germanium monoselenide, free-standing 2D crystal
functional: r²SCAN
remark: doubtful
CBM depth below vacuum: 3.67 eV

ZrSSe, free-standing 2D crystal, lattice parameters set to SnSSe values
functional: MS2
remark: doubtful
CBM depth below vacuum: 5.16 eV